tetragonal FeNi12Si3 (No. 123) by r2SCAN => magnetisation 0.45 T, spin polarisation at Fermi level -55 %